r2SCAN+rVV10 predicts that monoclinic NiSbSe4 [P2/m, no. 10] has an electronic DOS at the Fermi energy of 0.33 per eV per atom.

DFT (r2SCAN) gives LaNi2Si2N [I4/mmm] an electronic DOS at the Fermi energy of 0.49 per eV per atom.

DFT (r2SCAN) gives tetragonal VPt9Sn2 intermetallic [P4/mmm, no. 123] an electronic DOS at the Fermi energy of 0.43 per eV per atom.

DFT (r2SCAN) predicts that monoclinic HfZr2Au6 intermetallic [C2/m, no. 12] has an electronic DOS at the Fermi energy of 0.46 per eV per atom.